Calculated properties

MoP (P-6m2)
functional: DFT (r2SCAN)
mean Bader charge on molybdenum: 0.81 e
mean Bader charge on phosphorus: -0.81 e

antipolar orthorhombic (Pbca) Hf0.5Zr0.5O2 with Mo on 12.5% of the cation sites and charge-compensating vacancies on 6.25% of the cation sites, stress-free, one quasi-random Zr14Hf12Mo4O64 cell
functional: r²SCAN+rVV10
mean net Bader charge of Mo: 2.83 e
mean net Bader charge of Hf: 2.72 e
mean net Bader charge of Zr: 2.68 e
mean net Bader charge of O: -1.27 e

Mo3Si (Pm-3n)
functional: DFT (r2SCAN)
mean Bader charge on molybdenum: 0.20 e
mean Bader charge on silicon: -0.61 e